{"formula": "alpha-Al2O3", "case": "C substituting for O (C_O), charge +1, spin 1/2, about C1 symmetry, nucleus: Al with 5 O at 1.85 to 2.00 Å and 1 C at 2.06 Å, 2.06 Å from the atom with the most spin", "xc": "PBEsol on HSE06 geometries", "remark": "this charge is never the stable one", "quadrupole coupling constant CQ(²⁷Al) [MHz]": -4.24, "site spin magnetisation (Voronoi-cell integration) [electrons]": 0.035}
{"formula": "2H-AlN", "case": "N self-interstitial (N_i), charge +1, spin 1, about Cs symmetry, nucleus: Al with 4 N at 1.85 to 1.92 Å, 1.92 Å from the atom with the most spin", "xc": "DFT-HSE06", "quadrupole coupling constant CQ(²⁷Al) [MHz]": 15.0, "nuclear quadrupole coupling asymmetry η": 0.20, "site spin magnetisation (Voronoi-cell integration) [electrons]": 0.035, "local s-channel spin population (PAW-sphere projection) [electrons]": 0.005, "p-projected spin magnetization within the atom's PAW sphere [electrons]": 0.013, "d-projected spin magnetization within the atom's PAW sphere [electrons]": 0.011}